DFT results

Compound & System & Method & Remark & C_Q(¹⁷O) [MHz] \\
\hline
InGaZnO₄ in the amorphous phase & O atom (bonded to 2 Ga and 1 Zn; to 2 Ga and 2 Zn without the defect; 3.68 Å from the defect) at an O vacancy (charge 0; the missing O was bonded to 2 In, 1 Ga and 1 Zn; nearest metals In at 2.1 Å, Zn at 2.2 Å, In at 2.3 Å, Ga at 2.4 Å and Zn at 3.3 Å) & HSE06 on r2SCAN geometries & such values missed their lab check; a learned potential made the glass & 5.25 \\